Calculated properties

| Crystal | Space group | Method | Result |
|---|---|---|---|
| Cs3In2Cl7 | I4/mmm | r²SCAN+rVV10 | In 5s PDOS at E$_F$ (states/eV/In atom) 0.52; In 5p PDOS at E$_F$ (states/eV/In atom) 0.069; Cl 3p PDOS at E$_F$ (states/eV/Cl atom) 0.090 |
| MnCu$_4$Au | Cmmm | r2SCAN | Mn 3d PDOS at E$_F$ (states/eV/Mn atom) 0.41; Cu 3d PDOS at E$_F$ (states/eV/Cu atom) 0.10; Au 5d PDOS at E$_F$ (states/eV/Au atom) 0.071 |
| Ti$_2$Fe$_2$Ir$_2$ZnAl | P$\bar{4}$m2 | r2SCAN | Ti 3d PDOS at E$_F$ (states/eV/Ti atom) 0.20; Fe 3d PDOS at E$_F$ (states/eV/Fe atom) 0.44; Ir 5d PDOS at E$_F$ (states/eV/Ir atom) 0.16; Zn 3d PDOS at E$_F$ (states/eV/Zn atom) 0.010; Al 3p PDOS at E$_F$ (states/eV/Al atom) 0.10 |
| Li2PdGa | F-43m | r2SCAN | Pd 4d PDOS at E$_F$ (states/eV/Pd atom) 0.25; Ga 4s PDOS at E$_F$ (states/eV/Ga atom) 0.066; Ga 4p PDOS at E$_F$ (states/eV/Ga atom) 0.82 |
| NiInTaSe$_3$ | P2$_1$/m | r2SCAN | Ni 3d PDOS at E$_F$ (states/eV/Ni atom) 0.18; In 5s PDOS at E$_F$ (states/eV/In atom) 0.007; In 5p PDOS at E$_F$ (states/eV/In atom) 0.057; Ta 5d PDOS at E$_F$ (states/eV/Ta atom) 0.23; Se 4p PDOS at E$_F$ (states/eV/Se atom) 0.048 |
| CaSc$_5$Zn$_6$ | Immm | r2SCAN | Ca 3d PDOS at E$_F$ (states/eV/Ca atom) 0.41; Sc 3d PDOS at E$_F$ (states/eV/Sc atom) 1.04; Zn 3d PDOS at E$_F$ (states/eV/Zn atom) 0.015 |
| SrLa$_2$Rh$_4$As$_4$ | Pmmm | r2SCAN | Sr 4d PDOS at E$_F$ (states/eV/Sr atom) 0.27; La 5d PDOS at E$_F$ (states/eV/La atom) 0.35; La 4f PDOS at E$_F$ (states/eV/La atom) 0.068; Rh 4d PDOS at E$_F$ (states/eV/Rh atom) 0.52; As 4s PDOS at E$_F$ (states/eV/As atom) 0.015; As 4p PDOS at E$_F$ (states/eV/As atom) 0.34 |
| V$_4$GaAl$_4$ | I4/mmm | r2SCAN | V 3d PDOS at E$_F$ (states/eV/V atom) 0.53; Ga 4s PDOS at E$_F$ (states/eV/Ga atom) 0.026; Ga 4p PDOS at E$_F$ (states/eV/Ga atom) 0.18; Al 3p PDOS at E$_F$ (states/eV/Al atom) 0.14 |
| ordered Mg$_{0.75}$Zn$_{0.25}$In$_3$ | P4/mmm | r2SCAN | Zn 3d PDOS at E$_F$ (states/eV/Zn atom) 0.006; In 5s PDOS at E$_F$ (states/eV/In atom) 0.11; In 5p PDOS at E$_F$ (states/eV/In atom) 0.29 |
| SrEuAu$_2$Sb$_2$ | P$\bar{3}$m1 | r²SCAN+rVV10 | Sr 4d PDOS at E$_F$ (states/eV/Sr atom) 0.048; Eu 5d PDOS at E$_F$ (states/eV/Eu atom) 0.25; Eu 4f PDOS at E$_F$ (states/eV/Eu atom) 0.11; Au 5d PDOS at E$_F$ (states/eV/Au atom) 0.021; Sb 5s PDOS at E$_F$ (states/eV/Sb atom) 0.006; Sb 5p PDOS at E$_F$ (states/eV/Sb atom) 0.058 |
| ScMg$_2$Ru | P4mm | r2SCAN | Sc 3d PDOS at E$_F$ (states/eV/Sc atom) 0.53; Ru 4d PDOS at E$_F$ (states/eV/Ru atom) 0.36 |
| TaMo2Se6 | C2/m | r²SCAN+rVV10 | Ta 5d PDOS at E$_F$ (states/eV/Ta atom) 0.13; Mo 4d PDOS at E$_F$ (states/eV/Mo atom) 0.31; Se 4p PDOS at E$_F$ (states/eV/Se atom) 0.10 |